DFT results

α-cristobalite SiO2(101) with 2.4 OSiMe3 and 2.4 OH per nm², band of the symmetric C-H stretch of CH3 bonded to Si (the higher in wavenumber of 2 such; 2 modes per cell) at the reacting site after the step O-H* + HfCl4 → O-HfCl3* + HCl, 1.6 nm² cell
functional: r2SCAN+rVV10
remark: such values missed their lab check in r2SCAN+rVV10; one of several forms of this termination; the product may have lower forms
harmonic wavenumber of the band's lowest mode: 3016 cm-1
harmonic wavenumber of the band's highest mode: 3021 cm-1